Simulation summary

According to DFT-PBE, InSc2YN4 (Pmm2) (+0.8% biaxial strain in the (001) plane) has a cell parameter a of 3.323 Å, a b of 4.703 Å, a lattice parameter c of 6.554 Å, a D_calc of 5.669 g/cm³, an average nearest-neighbor distance of 2.287 Å and a shortest In–neighbor distance in the first coordination shell of 2.352 Å. According to DFT-r2SCAN, delta-TiH2 (Fm-3m) has a density of states N(E) averaged over approximately EF ± 0.2 eV of 0.554 states/eV per atom and an average Fermi velocity of 1.958 10⁵ m/s.